{"formula": "orthorhombic Ir₂MoNb (100) surface", "sg": "Pmm2, #25", "xc": "r²SCAN", "surface energy [J/m2]": 2.5}